1. HfSn3Se8 [P-4m2], at 2 GPa: PBE+D3(BJ) (remark: doubtful: the average over energy may be far from the value at the Fermi level itself, and can even change the other way) density of states within about 0.4 eV of the Fermi level 0.244 states/eV per atom
2. FeIn2S4 [Fd-3m], spins ferromagnetic: PBE density of states within about 0.4 eV of the Fermi level 0.364 states/eV per atom, spin polarisation near the Fermi level -92.83 %, largest spin moment on one atom 3.186 μB